Simulation summary

We ran r²SCAN+rVV10 on orthorhombic RbNaMn₂O₄ (#59) and found that its formation enthalpy is -2.0 eV atom⁻¹. When tetragonal Ga₂IrO₆ (#136) is calculated with r²SCAN, the formation enthalpy is -1.4 eV atom⁻¹. When orthorhombic MgSiAsP (#24) (gap: HSE06, wavelength: 589, thickness: 500) is calculated with r²SCAN+rVV10 with independent particles and HSE06's gap, at long wavelengths, the index of refraction n(λ → ∞) at the independent-particle level is 2.85 and the zero-frequency birefringence at the independent-particle level is 0.031. When tetragonal Ca₂CoO₂Br₂ (#139) is calculated with r²SCAN+rVV10, the mean atomic volume is 18 Å^3/atom. When tetragonal YFe₂Be₂ (#139) is calculated with r²SCAN, the mean atomic volume is 14 Å^3/atom. We ran r²SCAN+rVV10 on Li2GeVO5 (P4/nmm) and found that its density ρ is 3.83 g/cm³, its energy relative to competing phases is 18 meV atom⁻¹ and its cohesion energy is 5.29 eV atom⁻¹. When tetragonal PbVO₃ (#129) is calculated with r²SCAN, the calculated smallest direct gap is 1.14 eV. We ran r²SCAN on tetragonal BiCu₂Pd₄O₈ (#139) and found that its magnetization M is 0.2 μB/atom. When Ag5AsSe4I2 (Amm2) is calculated with r²SCAN+rVV10, the magnetization M is 0.0 μB/atom. When W4Re3B3 (P63mc) (no spin) is calculated with r²SCAN, the density ρ is 17.80 g/cm³, the cohesion energy is 7.55 eV atom⁻¹ and the total DOS at the Fermi energy is 0.43 per eV per atom. When tetragonal MnPdSb (#129) is calculated with r²SCAN, the maximum local moment m_max is 4.19 Bohr magnetons, the saturation magnetic polarisation J_s is 0.85 T, the abs(P(E_F)) is 30 % and the magnetic energy difference ΔE = E_other − E_FM (lowest-energy other order) is 51.3 meV per magnetic atom. When MnPdSb (C1b, F-43m) is measured, the saturation moment per atom is 1.32 μB. When MnPdSb (half-Heusler, F-43m) is measured, the ordered moment is 3.95 μB (for Mn, spin moment only, XMCD sum rules). When trigonal RbCa₂IO₆ (#162) is calculated with GGA-PBE, the formation enthalpy is -1.7 eV atom⁻¹. When half-Heusler LiMgSb (#216) is calculated with HSE, the calculated smallest direct gap is 2.46 eV. When triclinic Fe(OH)₂Cl·H₂O (#1) is calculated with r²SCAN, the formation enthalpy is -1.1 eV atom⁻¹. When rhombohedral ScMoO₃ (#161) is calculated with r²SCAN, the magnetization M is 0.0 μB/atom. We ran DD-RSH-CAM with spin-orbit coupling on orthorhombic CaInI₃ (#63) and found that its calculated energy gap is 4.0 eV.